Simulation summary

Calculations on RbAu₄In₂ (I4/mcm, no. 140) (structure optimized with r2SCAN) with r2SCAN+SOC yield a Sharvin conductance per unit area through the (001) plane of 0.483 ×10¹⁵ S/m², a Sharvin conductance per unit area through the (100) plane of 0.271 ×10¹⁵ S/m², a Sharvin conductance per unit area through the (110) plane of 0.265 ×10¹⁵ S/m², a Sharvin conductance per unit area through the (101) plane of 0.404 ×10¹⁵ S/m² and a Sharvin conductance per unit area through the (111) plane of 0.373 ×10¹⁵ S/m².
Calculations on the Ga-P pair (Ga_Si–P_Si) in α-quartz silica (q = 0, point group C1) with PBEsol at r2SCAN's lattice yield a mean separation of the defect's phosphorus atom from 4 neighbouring oxygen atoms of 1.543 angstrom.